Simulation summary

Task: estimate the PBEsol result for the (110) face of monoclinic Cs3BAs2 [C2/c, #15] (6.7 Å thick film).
Answer: CBM depth below vacuum 1.3 eV

Task: estimate the PBEsol result for the (10-11) face of rhombohedral FePt4 [R-3m, #166] (9.4 Å thick film).
Answer: near-Fermi-level density of states (DOS, window half-width ≈ 0.2 eV) 1.254 states/eV per atom, spin polarization around the Fermi energy 0.15 % and highest spin magnetic moment among all atomic sites 3.041 μ_B

Task: estimate the WC result for RuFeSi [Cmcm] (remark: doubtful: it includes the strain energy of another functional's geometry).
Answer: ΔE_f -0.4 eV atom⁻¹

Q: What does PBEsol give for the (110) face of tetragonal Hf5Co4Zn [P4/mmm, #123] (4.4 Å thick film)?
A: The near-Fermi-level density of states (DOS, window half-width ≈ 0.2 eV) is 0.835 states/eV per atom and the highest spin magnetic moment among all atomic sites is 0.000 μ_B.

Task: estimate the PBEsol result for La3NiIr2Zn3 [P-62m].
Answer: atomic volume 20 Å³/atom

Q: What does r²SCAN+D3(BJ) give for Te replacing Ge (Te(Ge)) in thortveitite-type Sc2Ge2O7 (1 in every 6 substituted) (remark: doubtful: the cell isn't fully relaxed)?
A: The computed largest energy gap near the Fermi level is 3.743 eV and the computed energy separation between the highest filled and lowest empty states is 3.743 eV.

Task: estimate the r²SCAN+D3(BJ)-ATM result for orthorhombic YPd2Ga [Pnma, #62].
Answer: atomic volume 18 Å³/atom

Q: What does PET-OMat-S (machine-learned potential) give for the (100) face of tetragonal MnCo5Ga2 [I4/mmm, #139] (4.0 Å thick film)?
A: The E_surf is 1.6 J/m².

Q: What does HSE06 give for the (110) face of tetragonal Ti2Ga3 [P4/m, #83] (4.4 Å thick film)?
A: The near-Fermi-level density of states (DOS, window half-width ≈ 0.2 eV) is 0.538 states/eV per atom.

Task: estimate the r²SCAN result for W replacing Sc (W(Sc)) (8-fold site) in tetragonal Sc3Zn2In [P4/mmm, #123] (1 in every 12 substituted).
Answer: energy of substitution 2.3 eV

Q: What does PBEsol give for orthorhombic Cr2WPt [Ama2, #40]?
A: The ΔE_f is 0.0 eV atom⁻¹.

Task: estimate the PBEsol result for the (100) surface of ScMn2Al5 [I4/mmm] (5.9 Å film) (remark: doubtful).
Answer: spin polarization around the Fermi energy -14.83 %